Simulation summary

PET-MAD-S 1.6+D3(BJ) (machine-learned potential) run on tetragonal NaAlPo2 (space group I4/mcm) finished: cell volume per atom = 31.0 Å^3/atom
EAM (force field) run on tetragonal Zr2Ag3(110) surface (space group I4/mmm), 7.1 Å thick layer finished: surface energy γ = 1.21 J/m²
DFT (r2SCAN) run on LaAlGe (space group P63/mmc) finished: lattice constant a = 4.279 Å, c-axis lattice parameter = 17.94 Å
DFT (PBEsol) run on orthorhombic Ca2MgPAs (space group Cmc21) finished: bulk elastic modulus = 50 GPa
PET-OMAD-S (machine-learned potential) run on rhombohedral AuInSn2(11-20) surface (space group R3m), 8.7 Å thick layer finished: surface energy γ = 0.45 J/m²
HSE12s run on Mo3N2 (space group R-3m), (10-11) surface, 7.3 Å film finished: work function φ = 4.57 eV
DFT (r2SCAN) run on Pd3Bi2MnO8 (space group P-1), Sb substituting for Bi, 1 in 4 finished: lattice constant a = 5.633 Å, unit cell dimension b = 5.901 Å, c-axis lattice parameter = 6.524 Å, ⟨d⟩ from the doped site to its 7 NNs = 2.474 Å, volumetric strain based on volume per atom = 0.203 %
DFT-LDA run on monoclinic Ca2MnBiO6(010) surface (space group C2/m), 8.3 Å thick layer (remark: not the ground state) finished: density of states within about 0.2 eV of the Fermi energy = 0.216 states/eV per atom, spin polarization around the Fermi energy = 92.22 %, largest atomic spin magnetic moment = 3.055 μB
v2-sregTM run on orthorhombic ZrTiPt2Si2 (space group Pmc21) finished: density of states within about 0.4 eV of the Fermi energy = 0.364 states/eV per atom
DFT (r2SCAN) run on WPt3Cu2 (space group P4/mmm), (110) surface, 3.9 Å film finished: theoretical band gap E_g = 0.00 eV
DFT (r2SCAN) run on Ti2AgAl3 (space group R-3m), Si substituting for Al, 1 in 12 finished: substitution energy E_sub = 0.17 eV
DFT (r2SCAN) run on trigonal Ir2Cu3Al3(11-20) surface (space group P3m1), 4.2 Å thick layer finished: density of states within about 0.2 eV of the Fermi energy = 0.489 states/eV per atom
DFT (PBEsol) run on monoclinic In6NP3As2 (space group Pm), Pb substituting for In (Pb_In) (site 2 of 6), 1 out of 12 finished: theoretical energy gap between occupied and unoccupied states = 0.000 eV
EAM (force field) run on tetragonal Ag3Cu7(101) surface (space group P4/mmm), 8.4 Å thick layer finished: surface energy γ = 1.42 J/m²
PET-OMat-S (machine-learned potential) run on triclinic BaIr8P4 (space group P-1), S substituting for P (S_P), 1 out of 8 finished: substitution energy E_sub = 1.22 eV
DFT (PBEsol) run on monoclinic Sc4BBr3Cl2(010) surface (space group C2/m), 5.4 Å thick layer finished: surface energy γ = 0.98 J/m²